Computed values

The (31-1) facet of Ba3LaO4 (space group C2/m, No. 12) was studied in r2SCAN, where its work function equals 2.52 eV.